formula; case; functional; remark; result
tetragonal α-cristobalite SiO2(101) with single silanols (4.9 per square nanometre) and 2.5 added HCl per square nanometre; one impact of a neutral 25 eV Ar atom, incident along the normal, aimed at a point 0.1 Å from the highest Si atom, on a line that passes 1.16 Å from H 0.5 Å above the top and 0.81 Å from O 0.1 Å below the top, slab at 0 K, depths below the host's highest atom, negative above it; r2SCAN molecular dynamics; "the total energy wasn't well conserved; one trajectory, not a mean"; "kinetic energy of the projectile (at 34.6 fs) 9.85 eV; kinetic energy of the projectile (at 44.6 fs) 6.20 eV; kinetic energy of the projectile (at 97.8 fs) 2.65 eV; kinetic energy of the projectile (at 158 fs) 1.84 eV; kinetic energy of the projectile (at 242.2 fs) 1.77 eV; kinetic energy of the projectile (at 305.1 fs) 1.81 eV"
clean β-Si3N4 (0001) surface after reconstruction; one impact of a neutral 50 eV Ar atom, angle of incidence 30° (normal = 0°), 0.99 Å from N 1.7 Å below the top and 1.98 Å from Si 1.9 Å below the top, 0 K, depth below the topmost host atom, negative for positions above it; r2SCAN molecular dynamics; one trajectory, not a mean; "kinetic energy of the projectile (at 0.8 fs) 50.03 eV; kinetic energy of the projectile (at 5 fs) 49.95 eV; kinetic energy of the projectile (at 9.2 fs) 49.56 eV; kinetic energy of the projectile (at 13.4 fs) 48.05 eV; kinetic energy of the projectile (at 17.6 fs) 42.52 eV; kinetic energy of the projectile (at 23.1 fs) 30.67 eV"
hydroxylated monoclinic HfO2(001), with 7.6 bridging OH per nm², after adding 7.6 HF per nm²; one impact of a neutral 25 eV Ar atom, incident along the normal, aimed at a point 0.1 Å from the highest Hf atom, on a line that passes 0.70 Å from F at the top and 1.99 Å from H at the top, slab at 0 K, depths below the host's highest atom, negative above it; r2SCAN molecular dynamics; "the total energy wasn't well conserved; one trajectory, not a mean"; "kinetic energy of the projectile (at 78.7 fs) 1.90 eV; kinetic energy of the projectile (at 96.8 fs) 2.54 eV; kinetic energy of the projectile (at 113.6 fs) 2.85 eV; kinetic energy of the projectile (at 145.9 fs) 3.07 eV; kinetic energy of the projectile (at 162.1 fs) 3.07 eV"
initially adsorbate-free p(2×2) asymmetric-dimer Si(100) slab with Cl added at an areal density of 10.2 nm⁻²; one impact of a neutral 25 eV H atom, polar angle 0°, aim 0.1 Å from highest Si, trajectory clearing Cl at 1.0 Å above the top by 1.85 Å and Si at the top by 0.10 Å, T_slab = 0 K, depth origin at the host's highest atom, positive downward; r2SCAN molecular dynamics; "the pseudopotentials make the closest collision's repulsion too low; one trajectory, not a mean"; "kinetic energy of the projectile (at 5.5 fs) 17.82 eV; kinetic energy of the projectile (at 6.6 fs) 21.11 eV; kinetic energy of the projectile (at 7.5 fs) 21.72 eV; kinetic energy of the projectile (at 8.5 fs) 21.99 eV; kinetic energy of the projectile (at 9.5 fs) 22.04 eV"
initially bare TiN(100), after adding 8.4 O per nm²; one impact of a neutral 25 eV Ar atom, incident along the normal, aimed at a point 0.1 Å from the highest Ti atom, on a line that passes 0.10 Å from Ti at the top and 1.90 Å from O 0.2 Å above the top, slab at 0 K, depths below the host's highest atom, negative above it; r2SCAN molecular dynamics; one trajectory, not a mean; "kinetic energy of the projectile (at 44.8 fs) 1.94 eV; kinetic energy of the projectile (at 63.7 fs) 2.61 eV; kinetic energy of the projectile (at 82 fs) 2.65 eV"
pristine tungsten (110) surface; one impact of a neutral 5 eV F atom, incident at 90° to the surface plane, undeflected path 0.87 and 0.84 Å from W atoms at the top and 2.1 Å below it, respectively, target temperature 0 K, depth increasing inward from the highest host atom; r2SCAN molecular dynamics; one trajectory, not a mean; "kinetic energy of the projectile (at 39 fs) 8.01 eV; kinetic energy of the projectile (at 46 fs) 7.92 eV; kinetic energy of the projectile (at 75.8 fs) 6.83 eV; kinetic energy of the projectile (at 106.2 fs) 7.26 eV; kinetic energy of the projectile (at 138.7 fs) 5.49 eV; kinetic energy of the projectile (at 177.8 fs) 2.85 eV"